First-principles data

| crystal | system | method | remark | result |
|---|---|---|---|---|
| 4H-SiC (P63mc) with Mn on 6.25% of the C sites (3.0×10²¹ cm⁻³) | periodic array of neutral dopants, site beside 4 Si (hexagonal), at the undoped r2SCAN lattice, site symmetry m, no spin-orbit coupling | TASK on r2SCAN geometries | not checked against measurements; another form is close in energy, and other methods may prefer it | calculated mean energy of the second-lowest majority-spin impurity band in the gap (above the valence band edge) 0.50 eV; calculated bottom of the second-lowest majority-spin impurity band in the gap (above the valence band edge) 0.35 eV; calculated top of the second-lowest majority-spin impurity band in the gap (above the valence band edge) 0.66 eV; filling of the second-lowest majority-spin impurity band in the gap 100 %; share on Mn of the second-lowest majority-spin impurity band in the gap 68 %; share on Mn's neighbors of the second-lowest majority-spin impurity band in the gap 10 % |
| β-Ga2O3:Te (C2/m) with [Te] = 1.6×10²¹ cm⁻³ (4.17% of the Ga sites) | dopants: neutral and periodic, site neighbors: 6 O, lattice: undoped r2SCAN, site symmetry: m, SOC: off | LAK on r2SCAN geometries | not checked against measurements; another form is close in energy, and other methods may prefer it | calculated mean energy of the second-lowest majority-spin impurity band in the gap (above the valence band edge) 3.25 eV; calculated bottom of the second-lowest majority-spin impurity band in the gap (above the valence band edge) 3.09 eV; calculated top of the second-lowest majority-spin impurity band in the gap (above the valence band edge) 3.34 eV; filling of the second-lowest majority-spin impurity band in the gap 100 %; share on Te of the second-lowest majority-spin impurity band in the gap 52 %; share on Te's neighbors of the second-lowest majority-spin impurity band in the gap 32 % |
| cubic BN (F-43m) containing 1.3×10²¹ cm⁻³ substitutional Ge on N sites (1.56% site fraction) | periodic doping, neutral charge state, lattice vectors held at pristine r2SCAN values, 3m symmetry at the dopant, SOC off | TASK on r2SCAN geometries | not checked against measurements; another form is close in energy, and other methods may prefer it | calculated mean energy of the second-lowest majority-spin impurity band in the gap (above the valence band edge) 1.85 eV; calculated bottom of the second-lowest majority-spin impurity band in the gap (above the valence band edge) 1.70 eV; calculated top of the second-lowest majority-spin impurity band in the gap (above the valence band edge) 2.04 eV; filling of the second-lowest majority-spin impurity band in the gap 100 %; share on Ge of the second-lowest majority-spin impurity band in the gap 34 %; share on Ge's neighbors of the second-lowest majority-spin impurity band in the gap 26 % |